Compound & System & Theory & Remark & Result \\
\hline
amorphous Ta$_{2}$O$_{5}$ network & reaction Ta-O + NH3 → Ta-NH2 + H-O of one molecule with one Ta-O bond, lowest value found among bonds of this type & rev-vdW-DF2 on r2SCAN+rVV10 geometries & the same calculation in r2SCAN+rVV10 missed its lab check on reaction energies; a learned potential made the glass; the search is unsure in glasses with a metal; the attacked bond doesn't fully break & reaction energy relative to the gas-phase molecule and the pristine glass (negative = exothermic) -0.39 eV \\
reaction Ni(tmeda)Cl* → NiCl* + tmeda* on Ni/Si-terminated NiSi(111) & tmeda: tetramethylethylenediamine & RPBE//rev-vdW-DF2 & this method puts whole depositions too far uphill & reaction energy with each species adsorbed separately -0.16 eV \\
the reaction HCl* → Cl* + H* on Al-terminated θ-CuAl2(001) & - & r2SCAN+rVV10//rev-vdW-DF2 & not checked against measurements & reaction energy with each species adsorbed separately -1.49 eV \\
elementary step Mo(CH$_{3}$)Cl$_{3}$* + * → MoCl$_{3}$* + CH$_{3}$* on Mo(111) & - & rev-vdW-DF2 & this method puts whole depositions too far uphill & reaction energy with each species adsorbed separately -0.58 eV \\